Computed values

ordered BeHg₀.₅Zn₁.₅Te₃ [P3m1, trigonal] was studied in GGA-PBEsol (remark: without LO-TO splitting), where its highest zone-center phonon equals 482 cm⁻¹.
Within r²SCAN, YPt [P63/mmc] is found to have a density of states within about 0.2 eV of the Fermi level of 0.386 states/eV per atom and a mean Fermi velocity of 7.030 10⁵ m/s.
In3Te4 [R-3m] (-1.5% uniaxial strain along [1-100]) was studied in rev-vdW-DF2, where its density of states within about 0.2 eV of the Fermi level equals 0.222 states/eV per atom.
Within HSE, InZr₄MgC₂ [P-6m2, hexagonal] (remark: without LO-TO splitting) is found to have a highest zone-center phonon of 580 cm⁻¹.